Computed values

O_i in a-In-Ga-O (In:Ga = 3:1), at a site where it rests at charge 0 as a peroxide ion, with O bonded to In at 2.09 Å, In at 2.23 Å, and O bonded to In at 2.20 Å, In at 2.22 Å, Fermi level at the conduction band minimum, against ½O2
functional: HISS
remark: a learned potential made the glass; not checked against measurements, and a related check on crystals missed; one site in one model
formation energy at charge 0: 0.81 eV
formation energy at charge -2: -1.08 eV

InGaZnO4 quenched into the amorphous state at 270 K ps⁻¹, Zn atom (neighbours O at 1.90, 2.01 and 2.06 Å; nearest metal Ga at 2.78 Å; 1.9 Å from the defect) at an O vacancy (charge +1; the missing O was bonded to 1 In and 3 Zn; nearest metals In at 1.6 Å, Zn at 1.9 Å, Zn at 2.3 Å, Zn at 2.4 Å and Ga at 3.6 Å)
functional: HSE06 on r²SCAN geometries
remark: a learned potential made the glass; this form is never the stable one in HSE06
s-projected atomic spin population (PAW sphere): 0.032 electrons
p-orbital spin population in the atom's PAW sphere: 0.034 electrons
net spin of d character in the atom's projector augmented-wave sphere: 0.006 electrons

SiMe3Cl adsorbed on bare anatase TiO2(101), coverage 0.86 per nm², reacted: split into SiC3H9 (on O) and Cl (on Ti), 1 Si-Cl bond opened
functional: HSE06-D3//r²SCAN+rVV10
remark: not checked against measurements; other products may be lower
reactive adsorption energy relative to the gas-phase molecule (negative = exothermic): -1.51 eV

the aqueous cleavage of the In-O bond of In(OH)2(H2O)-OSn(OH)3 (a cluster model of an oxide of In, Ga, Zn or Sn, such as IGZO or ITO) by HF2⁻, 3 further explicit waters, etchant at 1 mol/L, a path on which the metal first binds the new group
functional: r²SCAN-D4/SMD//B3LYP-D4
remark: this method missed its lab check; in ωB97M-V/SMD it lies below a neighboring minimum, so is no barrier from that side; includes the metal's uptake of water; the metal may hold too few waters; forms with a further bridge, which can be much lower, were left out
TS3 free energy vs. free reactants (In-O bond rupture, 25 °C): -90.5 kJ mol⁻¹

methylated amorphous SiO2 (a model of SiOCH), with 2.8 Si-CH3 and 1.4 OH per nm², reaction OctSH → C8H17S* + H* (by S-H scission, opening one of the surface's Si-O bonds; OctSH = 1-octanethiol), 2.90 nm² cell
functional: r²SCAN+rVV10
remark: one patch of a glass that a learned potential made; the slab may have a lower form
H–O separation at the saddle point for the bond that forms: 1.23 Å
S–Si separation at the saddle point for the bond that forms: 2.35 Å
S–H separation at the saddle point for the bond that breaks: 1.61 Å
O–Si separation at the saddle point for the bond that breaks: 1.84 Å
lower bound on the imaginary frequency along the reaction coordinate at the transition state: 934 cm-1

Pca2₁ Hf0.5Zr0.5O2 with 18.8% Y on cation sites, compensated by vacancies on 4.69% of O sites, stress-free, one quasi-random Hf13Zr13Y6O61 cell, single domain, axis 1 the long one and 3 along the polarization as counted from fluorite
functional: DFT-LDA
remark: not checked against measurements; the polar phase is strongly distorted; a more distorted form of the stress-free polar phase is lower; functionals disagree widely
piezoelectric modulus d33: -2.1 pm/V
effective d33,f of a film clamped by its substrate, along c: -0.29 pm/V

gas-phase reaction Ti(C5Me5)H(OMe)2 → Ti(C5Me5)(OMe) + MeOH
functional: transition-state theory on PBE0-D3(BJ)
remark: not checked against measurements; the saddle lies below the separated products; the products need a change of spin
log10 of the high-pressure-limit unimolecular rate constant k∞ in s⁻¹ at 200 °C: -11.2
log10 of the high-pressure-limit unimolecular rate constant k∞ in s⁻¹ at 300 °C: -6.9
log10 of the high-pressure-limit unimolecular rate constant k∞ in s⁻¹ at 400 °C: -3.8

Mo 5-mer on Si(111) with a complete CH3 termination of one CH3 on every top Si atom
functional: r²SCAN+rVV10
remark: this method missed its lab check; reactions weren't searched for, so a lower one may exist
energy of the surface-bond-breaking configuration relative to the lowest-energy intact configuration: -1.47 eV